Computed values

CaGa4 (C2/m), (110) surface, ending in Ca over Ga
functional: r2SCAN
work function Φ: 2.62 eV

Cs₉Tl₄O₃ (No. 197), (211) surface plane, terminated by Tl over 2 Cs
functional: r2SCAN
work function Φ: 1.69 eV

Li₃Ta₁₂O₃₁ (No. 6), (001) surface plane, terminated by O over Ta₂O₃
functional: r2SCAN
work function Φ: 5.30 eV

La₂InGa (No. 123), (100) surface plane, terminated by half a layer of InGa over 2 La
functional: r2SCAN
work function Φ: 3.54 eV

Y4ScRh5 (P4/mmm), (001) surface, ending in Y over Rh, Y, Rh, Y, Rh and Y
functional: r2SCAN
work function Φ: 3.70 eV

Sm2Co5Ga2 (R-3m), (0001) surface, ending in half a plane of Co over Sm
functional: r2SCAN
work function Φ: 2.49 eV

Sc₂Cr₄Al₃C₃ (No. 15), (110) surface plane, terminated by CrC over Cr
functional: r2SCAN
work function Φ: 4.16 eV

RhIr₅B₄ (No. 12), (20-1) surface plane, terminated by IrB over Ir
functional: r2SCAN
work function Φ: 5.18 eV

Zr₂As₂TeSe (No. 44), (001) surface plane, terminated by Se over Zr
functional: r2SCAN
work function Φ: 6.08 eV

cubic Laves phase GdFe₂, (100) surface plane, terminated by half a layer of Gd over 2 Fe
functional: r2SCAN
work function Φ: 3.09 eV

CaNiAl₉ (No. 194), (10-10) surface plane, terminated by half a layer of Ca over Al
functional: r2SCAN
work function Φ: 3.20 eV

TaNb₅ (No. 65), (110) surface plane, terminated by Nb over Nb, Nb and Ta
functional: r2SCAN
work function Φ: 3.87 eV

L12 FePd₃, (110) surface plane, terminated by FePd over 2 Pd
functional: r2SCAN
work function Φ: 4.38 eV

SrAgGa₆ (No. 123), (101) surface plane, terminated by half a layer of Sr over Ga
functional: r2SCAN
work function Φ: 3.50 eV

HfSi (No. 63), (111) surface plane, terminated by Si over Hf
functional: r2SCAN
work function Φ: 4.21 eV

β-Mo₂N, (001) surface plane, terminated by Mo over N
functional: r2SCAN
work function Φ: 3.68 eV
expt.: Mo2N (phase not stated): work function 5.33 eV

DyZn₅ (No. 191), (10-10) surface plane, terminated by DyZn over Zn
functional: r2SCAN
work function Φ: 3.63 eV

Nb₂O₃F₃ (No. 166), (01-12) surface plane, terminated by half a layer of OF over Nb
functional: r2SCAN
work function Φ: 5.13 eV

C40 TaSi₂ (No. 180), (10-11) surface plane, terminated by 2 Si over Si
functional: r2SCAN
work function Φ: 4.98 eV
expt.: TaSi2 (P6222): work function 4.71 eV (298 K)

BaMn₃(PO₄)₃ (No. 74), (011) surface plane, terminated by half a layer of MnO₄ over 2 Mn
functional: r2SCAN
work function Φ: 5.47 eV

LuB2C2 (P4/mbm), (100) surface, ending in B over C
functional: r2SCAN
work function Φ: 5.81 eV

CaAs (No. 189), (10-10) surface plane, terminated by Ca over 2 As, Ca and Ca₂As₂
functional: r2SCAN+rVV10
work function Φ: 3.06 eV

BaNb4O6 (P4/mmm), (100) surface, ending in BaNbO3 over Nb3O3
functional: r2SCAN
work function Φ: 2.07 eV

Zr₃NiIr₂GaAl₂ (No. 38), (131) surface plane, terminated by NiAl over Zr
functional: r2SCAN
work function Φ: 4.26 eV

ZrTiN2 (P4/mmm), (001) surface, ending in ZrN over TiN
functional: r2SCAN
work function Φ: 2.00 eV

Sc₃AlO (No. 221), (100) surface plane, terminated by ScAl over Sc₂O
functional: r2SCAN
work function Φ: 3.23 eV

Ni₃PtSi₄ (No. 11), (012) surface plane, terminated by 4 Si over Ni₃Pt
functional: r2SCAN
work function Φ: 4.85 eV

DyCuAs₂ (No. 129), (001) surface plane, terminated by half a layer of As over Dy
functional: r2SCAN
work function Φ: 5.12 eV

CaLaBiFeO₆ (No. 7), (001) surface plane, terminated by half a layer of O over O
functional: r2SCAN
work function Φ: 5.07 eV

Cr₂B (No. 140), (100) surface plane, terminated by half a layer of B over Cr
functional: r2SCAN
work function Φ: 4.65 eV
expt.: Cr2B (phase not stated): work function 2.58 eV (298 K)

full-Heusler Ni₂MnSb, (111) surface plane, terminated by Mn over Ni
functional: r2SCAN
work function Φ: 3.50 eV

C15 CaNi₂, (111) surface plane, terminated by Ca over 3 Ni
functional: r2SCAN
work function Φ: 2.25 eV